First-principles data

aluminum tin sulfide Al2Sn2S5 in Pna2_1; DFT-r2SCAN; mean longitudinal polar phonon: 26 meV